Computed values

According to ωB97X-D3(BJ), gaseous RuH(hfac)(CO)2⁻ (doublet, anion of: dicarbonyl(hexafluoroacetylacetonato)hydridoruthenium) has a Ru–H interatomic distance (central atom to ligand) of 1.542 angstrom, a Ru–O interatomic distance (central atom to ligand) of 2.038 angstrom, a Ru–C interatomic distance (central atom to ligand) of 1.854 angstrom, a C–Ru–C valence angle of 92 °, a C–Ru–H angle of 85 ° and a smallest angle between Ru–C and Ru–O bonds at the same Ru atom of 89 °.